Within DFT-r2SCAN, As1 Mn1 Ni1 [R3m] is found to have a largest atomic moment of 3.88 μB, a magnetisation of 1.10 T, a size of the spin polarisation at Fermi level of 61 % and a lead of parallel spins over the best other order of 31 meV per magnetic atom.